Simulation summary

PtF adsorbed on Si-terminated PtSi(011) (axes b < a < c); rev-vdW-DF2 (remark: some starts fell apart, so it may be short-lived); d(Pt_ads–Si_surf), shortest: 2.29 angstrom; d_min(Pt_ads-Pt_surf): 2.83 angstrom; intra-adsorbate Pt–F bond length: 1.94 angstrom
Al(111) (clean surface), Cl atom (bonded to Al of the surface) of the adsorbed product of the step HfCl4 → HfCl3* + Cl*, coverage 0.91 per nm²; PBEsol ΔSCF on r2SCAN+rVV10 geometries (remark: not checked against measurements; the product may have lower forms); Cl 2p3/2 binding energy shift relative to Cl bonded to Hf in gas-phase HfCl4 (work function of the adsorbate-free surface added): -3.95 eV